First-principles data

Formula  Space group  System  Theory  Remark  Result
Ca3LaNi8  R3m  neutral Ca vacancy (next to 1 Ca, 3 La and 12 Ni), 36-atom cell  HSEsol  -  electronic DOS in a window of about ±0.4 eV centered on the Fermi energy 0.437 states/eV per atom
InCuSb  F4̄3m  -  GGA-PBEsol  doubtful  electronic DOS in a window of about ±0.4 eV centered on the Fermi energy 0.474 states/eV per atom
Hf2Ni2Si3  P21/m  As substituting for Si (3-fold site), 1 in 12  rVV10  -  electronic DOS in a window of about ±0.4 eV centered on the Fermi energy 0.428 states/eV per atom
ordered Sn₀.₆Si₀.₄  Cm  neutral Sn vacancy defect (v_Sn) (site 5 of 6), 30-atom cell  HSE  -  electronic DOS in a window of about ±0.4 eV centered on the Fermi energy 0.206 states/eV per atom
ordered Sn₀.₅Si₁.₅GeC  Pm  neutral Si vacancy defect (v_Si) (site 6 of 6), 32-atom cell  HSEsol  -  electronic DOS in a window of about ±0.4 eV centered on the Fermi energy 0.108 states/eV per atom
TaFePt₁₄  P4/mmm  -  vdW-DF2  -  electronic DOS in a window of about ±0.4 eV centered on the Fermi energy 1.057 states/eV per atom; spin polarization near EF -5.08 %; largest local magnetic moment (spin contribution) 3.043 μB
Fe7InCN  F-43m  -  BEEF-vdW  -  electronic DOS in a window of about ±0.4 eV centered on the Fermi energy 1.084 states/eV per atom; spin polarization near EF -53.81 %; highest Gamma-point phonon wavenumber of the calculated cell 633.0 cm-1; largest local magnetic moment (spin contribution) 3.038 μB; mixing enthalpy with respect to Fm3̄m Fe₇InN₂ and Fm3̄m Fe₇InC₂ 0.949 meV atom⁻¹
AuSnBi  P3m1  -  rMS-RPBEl  -  electronic DOS in a window of about ±0.4 eV centered on the Fermi energy 0.505 states/eV per atom